DFT results

AgBr$_{3}$Nb$_{2}$O$_{4}$ [Cmm2] by r2SCAN+rVV10 => cell volume per atom 19 Å³/atom
HgZnSe$_{2}$ (mercury zinc selenide) [P-4m2] by r2SCAN with spin-orbit coupling => overall single-axis fraction of the CBM spin texture (r2SCAN) 50 %, valley splitting Δ$_{v}$ of the valence band edge at the r²SCAN level 0.000 meV
Cs$_{2}$Nb$_{3}$ReO$_{12}$ (cesium niobium rhenium oxide) [R3] by DFT (r2SCAN) => net spin moment 0.0 μB/atom
CCl$_{2}$Ti$_{2}$ [R-3m] by r2SCAN+rVV10 => E$_{f}$ -1.7 eV atom⁻¹
Ag$_{2}$BaSiTe$_{4}$ [I-42m], temperature: 300 by PET-OMAD, anharmonic (SCPH) (on a structure that the potential relaxed and DFT didn't) => lowest static phonon frequency in the supercell at 300 K (SCPH, machine-learned potential) -15 cm⁻¹, static frequency of the softest cell-doubling mode at 300 K (SCPH, machine-learned potential) -7 cm⁻¹, anharmonicity measure σ^A at 300 K (SCPH, MLIP) 0.55
KGaH$_{4}$ (potassium gallium hydride) [Pnma] by hybrid DFT (HSE06) => calculated band gap 6.2 eV
In$_{2}$AlF$_{9}$ (indium aluminum fluoride) [P321] by DFT (r2SCAN) => total (electronic + ionic) dielectric constant 6
Rb2AgInF6 [I4/m] by hybrid DFT (HSE06) => calculated band gap 4.1 eV
Li2CuSb [F-43m] by DFT (r2SCAN) => E$_{f}$ -0.5 eV atom⁻¹
Cs$_{2}$KSb (cesium potassium antimonide) [P6$_{3}$/mmc] by HSE06 with spin-orbit coupling => E$_{inv}$ (HSE06, negative for inverted bands) 0.81 eV, SOC-included electronic gap at the HSE06 level 0.78 eV, topological energy gap from the HSE06 hybrid functional 0.00 eV
W-Re-Pt compound WRePt [Ama2] by DFT (r2SCAN) => calculated density 20.63 g/cc, energy above the convex hull of competing phases 130 meV atom⁻¹, cohesive energy (E$_{coh}$) 7.17 eV atom⁻¹, electronic DOS g(E$_{F}$) 0.69 per eV per atom
K3SrAg [Cmcm] by time-dependent LDA => main EELS peak energy (TDDFT) 4 eV